Calculated properties

With r²SCAN+U+rVV10, we obtain for triclinic nickelous nitrate (P-1, triclinic) a ΔHf of -0.56 eV atom⁻¹. In the lab, Ni(NO3)2 (phase not stated) shows a formation enthalpy of -99.2 kcal/mol (298 K).
With r²SCAN+rVV10, we obtain for monoclinic HfTi3O8 (P2/c, monoclinic) a ΔHf of -3.50 eV atom⁻¹.